DFT results

According to r2SCAN + spin-orbit coupling, free carriers (electrons) in aluminum orthotantalate (Pnc2) (remark: The electrons are so heavy that they may hop rather than move in bands, which the calculation assumes) has a highest power factor over relaxation time (300 K) of 16 ×10¹⁰ W/(m K² s), a highest power factor over relaxation time (600 K) of 19 ×10¹⁰ W/(m K² s) and a highest power factor over relaxation time (900 K) of 18 ×10¹⁰ W/(m K² s).
According to r2SCAN + spin-orbit coupling, free carriers (electrons) in ordered ZnSn₀.₅Ge₀.₅P₂ (I4̄) has a highest power factor over relaxation time (300 K) of 22 ×10¹⁰ W/(m K² s), a highest power factor over relaxation time (600 K) of 70 ×10¹⁰ W/(m K² s) and a highest power factor over relaxation time (900 K) of 120 ×10¹⁰ W/(m K² s).
At the HSE06 + spin-orbit coupling level, free carriers (electrons) in Zn₂Ta₂O₇ (C2/c) shows a highest power factor over relaxation time (300 K) of 6.0 ×10¹⁰ W/(m K² s), a highest power factor over relaxation time (600 K) of 11 ×10¹⁰ W/(m K² s) and a highest power factor over relaxation time (900 K) of 12 ×10¹⁰ W/(m K² s).
At the r2SCAN + spin-orbit coupling level, free carriers (electrons) in Cu₂CdGeTe₂S₂ (Fmm2) (remark: The undoped crystal's own electrons and holes change the coefficient by 10 μV/K or more up to 10¹⁹ per cm³ at 600 K and up to 10¹⁹ at 900 K, and the second set's often at heavier doping and lower temperature too. Those values hang on the gap, and on giving electrons and holes the same relaxation time. r2SCAN usually makes a gap too narrow. HSE06 gives these bands a gap of 0.72 eV) shows a highest power factor over relaxation time (300 K) of 3.2 ×10¹⁰ W/(m K² s), a highest power factor over relaxation time (600 K) of 9.2 ×10¹⁰ W/(m K² s) and a highest power factor over relaxation time (900 K) of 18 ×10¹⁰ W/(m K² s).
At the r2SCAN + spin-orbit coupling level, free carriers (electrons) in Zr₂TiNi₃PdAs₄ (Pm) (remark: The undoped crystal's own electrons and holes change the coefficient by 10 μV/K or more up to 10²¹ per cm³ at 300 K, up to 10²¹ at 600 K and up to 10²¹ at 900 K, and the second set's often at heavier doping and lower temperature too. Those values hang on the overlap, and on giving electrons and holes the same relaxation time. r2SCAN can close a real gap. HSE06 gives these bands no gap) shows a highest power factor over relaxation time (300 K) of 8.4 ×10¹⁰ W/(m K² s), a highest power factor over relaxation time (600 K) of 9.3 ×10¹⁰ W/(m K² s) and a highest power factor over relaxation time (900 K) of 5.7 ×10¹⁰ W/(m K² s).
At the r2SCAN + spin-orbit coupling level, holes in Ba2MgMoO6 (Fm-3m) shows a highest power factor over relaxation time (300 K) of 36 ×10¹⁰ W/(m K² s), a highest power factor over relaxation time (600 K) of 62 ×10¹⁰ W/(m K² s) and a highest power factor over relaxation time (900 K) of 73 ×10¹⁰ W/(m K² s).
According to HSE06 + spin-orbit coupling, holes in ZnIn2Se3S (P1) has a highest power factor over relaxation time (with a coefficient of at least 100 microvolt per K, 300 K) of 7.8 ×10¹⁰ W/(m K² s).
At the r2SCAN + spin-orbit coupling level, positive charge carriers (holes) in Ba₃Si₄ (P4₂/mnm) (remark: The undoped crystal's own electrons and holes change the coefficient by 10 μV/K or more up to 10¹⁹ per cm³ at 300 K, up to 10²⁰ at 600 K and up to 10²¹ at 900 K, and the second set's often at heavier doping and lower temperature too. Those values, of which some even have their sign reversed, hang on the gap, and on giving electrons and holes the same relaxation time. r2SCAN usually makes a gap too narrow. HSE06 gives these bands a gap of 0.33 eV) shows a highest power factor over relaxation time (300 K) of 10 ×10¹⁰ W/(m K² s), a highest power factor over relaxation time (600 K) of 14 ×10¹⁰ W/(m K² s) and a highest power factor over relaxation time (900 K) of 8.5 ×10¹⁰ W/(m K² s).
At the HSE06 + spin-orbit coupling level, positive charge carriers (holes) in HgBeS₂ (Pna2₁) shows a highest power factor over relaxation time (with a coefficient of at least 100 microvolt per K, 300 K) of 7.9 ×10¹⁰ W/(m K² s).
According to HSE06 + spin-orbit coupling, free carriers (electrons) in ZnIn₂SeS₃ (P2/m) has a highest power factor over relaxation time (300 K) of 6.7 ×10¹⁰ W/(m K² s), a highest power factor over relaxation time (600 K) of 21 ×10¹⁰ W/(m K² s) and a highest power factor over relaxation time (900 K) of 37 ×10¹⁰ W/(m K² s).
At the r2SCAN + spin-orbit coupling level, free carriers (electrons) in Bi₃ScS₆ (R3̄) (remark: The undoped crystal's own electrons and holes change the coefficient by 10 μV/K or more up to 10¹⁸ per cm³ at 900 K, and the second set's often at heavier doping and lower temperature too. Those values hang on the gap, and on giving electrons and holes the same relaxation time. r2SCAN usually makes a gap too narrow. HSE06 gives these bands a gap of 1.78 eV) shows a highest power factor over relaxation time (300 K) of 7.1 ×10¹⁰ W/(m K² s), a highest power factor over relaxation time (600 K) of 10 ×10¹⁰ W/(m K² s) and a highest power factor over relaxation time (900 K) of 11 ×10¹⁰ W/(m K² s).
According to HSE06 + spin-orbit coupling, holes in GeP7 (P21/c) has a highest power factor over relaxation time (300 K) of 4.1 ×10¹⁰ W/(m K² s), a highest power factor over relaxation time (600 K) of 11 ×10¹⁰ W/(m K² s) and a highest power factor over relaxation time (900 K) of 19 ×10¹⁰ W/(m K² s).